Simulation summary

According to RPBE, Cl solute at the Σ9(221)[11̄0] STGB in bcc W (one solute atom per 0.90 nm²) (remark: only its sign in r2SCAN was checked against measurements) has a ΔW_sep per solute atom (Rice-Wang), as-cleaved solute site, negative for embrittlement of -3.75 eV.
At the DFT (r2SCAN) level, zirconium in fcc copper at the (111)/(1̄1̄5)[11̄0] asymmetric tilt boundary (Σ = 9) (one solute atom per 1.00 nm²) (remark: only its sign was checked against measurements) shows a solute-induced change in the work of separation per solute atom in the Rice-Wang model, lowest-energy site on either fracture surface (negative = embrittling) of 0.21 eV and a change in ideal work of separation per area, solute in its most stable free-surface site on either side of 0.03 J/m².
At the DFT (r2SCAN) level, theta-phase CuAl₂, (112)[11̄0] symmetric tilt GB, Zr on Al site (one solute atom per 0.83 nm²) (remark: not checked against measurements; the fracture surfaces are metastable) shows a solute-induced change in the work of separation per solute atom in the Rice-Wang model, lowest-energy site on either fracture surface (negative = embrittling) of 0.15 eV, a change in ideal work of separation per area, solute in its most stable free-surface site on either side of 0.03 J/m² and a solute segregation energy to the free surface of CuAl₂, substitutional bulk reference, most favourable site on either fracture surface (negative favours segregation) of -0.15 eV.
At the DFT (PBEsol) level, Ti substituting for Cu at the coincidence interface of Al-terminated θ-CuAl2(001) with O-terminated α-quartz SiO2(0001) (one solute atom per 1.08 nm², matched at 3:5 surface cells, rotated by 15°, SiO2 strained by 3.5% and -0.4%) (remark: the same calculation in r2SCAN missed its lab check; an idealized interface, with no sites tried inside the SiO2; the partner has distorted; may depend strongly on the coverage; the conductor would break within itself first; the fracture surfaces are metastable; the bare oxygen-rich face may have a lower form) shows a solute-induced change in the work of separation per solute atom in the Rice-Wang model, solute on the CuAl₂ side after fracture (negative = embrittling) of 0.50 eV.
At the DFT (PBEsol) level, Pt at the coincidence interface of Ru(0001) with β-Si3N4(0001) (one solute atom per 1.58 nm², matched at 25:3 surface cells, rotated by 30°, Si3N4 strained by 2.6% and 2.6%) (remark: the same calculation in r2SCAN missed its lab check; an idealized interface, with no sites tried inside the Si3N4; the fracture surfaces are metastable; includes a transfer of charge that parted faces wouldn't have) shows a solute-induced change in the work of separation per solute atom in the Rice-Wang model, solute on the Si₃N₄ side after fracture (negative = embrittling) of 1.31 eV.
At the RPBE level, interstitial fluorine at the commensurate interface between Ru(0001) and silicon-terminated CoSi₂(111) (one solute atom per 0.86 nm², matched at 7:13 surface cells, rotated by 5.2°, Ru strained by 2% and 2%) (remark: the same calculation in r2SCAN missed its lab check; an idealized interface, with no sites tried inside the Ru; the conductor would break within itself first) shows a solute-induced change in the work of separation per solute atom in the Rice-Wang model, solute on the CoSi₂ side after fracture (negative = embrittling) of -2.69 eV.
At the DFT (PBEsol) level, As at the Σ19 (116) symmetric tilt grain boundary about [11̄0] in bcc Mo (one solute atom per 0.61 nm²) (remark: only its sign in r2SCAN was checked against measurements) shows a solute-induced change in the work of separation per solute atom in the Rice-Wang model, lowest-energy site on either fracture surface (negative = embrittling) of -1.36 eV.
According to DFT (PBEsol), Mn substituting for Co at the Σ9 (221)[11̄0] symmetric tilt grain boundary in fluorite CoSi₂ (one solute atom per 1.27 nm²) (remark: not checked against measurements; a lower, rearranged form isn't counted; the fracture surfaces are metastable) has a solute-induced change in the work of separation per solute atom in the Rice-Wang model, lowest-energy site on either fracture surface (negative = embrittling) of -0.50 eV.
According to RPBE, interfacial Co in the Mo(110)/N-TaN(0001) coincidence interface (N-terminated TaN, WC structure type) (one solute atom per 1.05 nm², matched at 15:14 surface cells, rotated by 0.4°, TaN strained by 1.4% and -0.7%) (remark: the same calculation in r2SCAN missed its lab check; an idealized interface, with no sites tried inside the TaN; the fracture surfaces are metastable) has an effect of solute on work of separation, per solute atom, Rice-Wang (positive = cohesion-enhancing, negative = embrittling), Mo-side fracture surface carrying the solute of -0.63 eV.